Ta2Ge (I4/mcm)
functional: DFT-HSE06
N(E) within ~0.2 eV of EF: 0.439 states/eV per atom